DFT (PBEsol) run on CuBeAuSiTe4 in I-4, temperature: 300 finished: c-axis lattice thermal conductivity at room temperature (BTE, PBEsol) = 1.94 W/(m K)
r2SCAN0 run on Sc4SrSi5O17 in P2_1/m, no. 11 finished: high-frequency dielectric constant ε∞ = 2.97, minimum optical phonon frequency at q = 0 = 50 cm⁻¹, highest Γ-point phonon frequency including LO–TO splitting = 1243 cm⁻¹
vdW-DF-cx run on PdNa2Se2 in Cmc2_1, no. 36 finished: magnetic moment per atom = 0.00 Bohr magnetons per atom
r2SCAN+rVV10 run on In2Mg2S5 in P-3m1, no. 164 finished: aa component of the lattice thermal conductivity tensor at room temperature (BTE with r2SCAN force constants) = 7.93 W/(m K), κ_lat,b (300 K, BTE, r2SCAN) = 7.93 W/(m K), c-axis κ_lat at room temperature from first-principles Boltzmann transport (r²SCAN) = 1.34 W/(m K), cutoff MFP giving half of the total lattice thermal conductivity at room temperature by the BTE with the r2SCAN meta-GGA = 35.0 nm, isotropic average of the lattice thermal conductivity tensor at room temperature without isotopic disorder (phonon Boltzmann equation, r2SCAN meta-GGA) = 5.79 W/(m K), fractional four-phonon contribution to the inverse lifetime of heat-carrying phonons at room temperature from Boltzmann transport theory at the r2SCAN level = 12.0 %